Computed values

We ran r2SCAN+rVV10 shifted to the HSE06 gap on K₂AsP₂ (space group Fmmm) and found that its zero-frequency electronic refractive index is 2.64, its high-frequency dielectric constant is 6.96, its n at 589 nm is 3.13, its long-wavelength birefringence is 0.904, its double refraction for 589 nm light is 2.523 and its photon energy at which the direct absorption coefficient reaches 1 μm⁻¹ is 1.36 eV.
We ran r2SCAN+rVV10 shifted to the HSE06 gap on FeB₁₂H₁₂ (space group P1̄) and found that its zero-frequency electronic refractive index is 1.80, its high-frequency dielectric constant is 3.25, its n at 589 nm is 1.83, its long-wavelength birefringence is 0.181, its double refraction for 589 nm light is 0.203 and its Abbe number Vd is 40.
When CaAtCl (space group C2/m) is calculated with r2SCAN+rVV10 shifted to the HSE06 gap, the zero-frequency electronic refractive index is 1.92, the high-frequency dielectric constant is 3.67, the n at 589 nm is 1.97, the long-wavelength birefringence is 0.025, the double refraction for 589 nm light is 0.031 and the Abbe number Vd is 23.
We ran r2SCAN+rVV10 shifted to the HSE06 gap on C₁₂H₉NO₄S₂ (space group P1̄) and found that its zero-frequency electronic refractive index is 1.81, its high-frequency dielectric constant is 3.26, its n at 589 nm is 1.85, its long-wavelength birefringence is 0.202, its double refraction for 589 nm light is 0.229 and its Abbe number Vd is 23.
We ran r2SCAN shifted to the HSE06 gap on ZnTi(BO3)2 (space group P21/c) and found that its zero-frequency electronic refractive index is 1.99, its high-frequency dielectric constant is 3.97, its n at 589 nm is 2.05, its long-wavelength birefringence is 0.071, its double refraction for 589 nm light is 0.087 and its Abbe number Vd is 25.
We ran r2SCAN+rVV10 shifted to the HSE06 gap on C₁₂H₁₂Br₄CuN₂ (space group P1̄) and found that its zero-frequency electronic refractive index is 1.84, its high-frequency dielectric constant is 3.37, its n at 589 nm is 1.89, its long-wavelength birefringence is 0.218, its double refraction for 589 nm light is 0.214 and its Abbe number Vd is 20.
We ran r2SCAN+rVV10 shifted to the HSE06 gap on Tl3LaEr2Te6 (space group C2/m) and found that its zero-frequency electronic refractive index is 2.97, its high-frequency dielectric constant is 8.82, its n at 589 nm is 3.44, its long-wavelength birefringence is 0.056, its double refraction for 589 nm light is 0.054 and its photon energy at which the direct absorption coefficient reaches 1 μm⁻¹ is 2.35 eV.
When Au₂S (space group Pn3̄m) is calculated with r2SCAN shifted to the HSE06 gap, the zero-frequency electronic refractive index is 2.61, the high-frequency dielectric constant is 6.84, the n at 589 nm is 2.81, the Abbe number Vd is 9.7, the photon energy at which the direct absorption coefficient reaches 1 μm⁻¹ is 2.89 eV and the calculated optical absorption onset relative to Eg is 0.00 eV.
When Mg₃H₅F (space group P2/m) is calculated with r2SCAN shifted to the HSE06 gap, the zero-frequency electronic refractive index is 1.74, the high-frequency dielectric constant is 3.03, the n at 589 nm is 1.78, the long-wavelength birefringence is 0.051, the double refraction for 589 nm light is 0.056 and the Abbe number Vd is 29.
We ran r2SCAN+rVV10 shifted to the HSE06 gap on Bi₂CuUS₆ (space group R3) and found that its zero-frequency electronic refractive index is 3.05, its high-frequency dielectric constant is 9.31, its n at 589 nm is 3.73, its long-wavelength birefringence is 0.199, its double refraction for 589 nm light is 0.366 and its photon energy at which the direct absorption coefficient reaches 1 μm⁻¹ is 2.17 eV.
When Y₂CuB₄O₁₀ (space group P2₁/c) is calculated with r2SCAN shifted to the HSE06 gap, the zero-frequency electronic refractive index is 1.80, the high-frequency dielectric constant is 3.23, the n at 589 nm is 1.82, the long-wavelength birefringence is 0.051, the double refraction for 589 nm light is 0.057 and the Abbe number Vd is 59.
We ran r2SCAN shifted to the HSE06 gap on Ba₃SrRe₂N₆ (space group P3̄m1) and found that its zero-frequency electronic refractive index is 2.25, its high-frequency dielectric constant is 5.08, its n at 589 nm is 2.36, its long-wavelength birefringence is 0.093, its double refraction for 589 nm light is 0.071 and its Abbe number Vd is 15.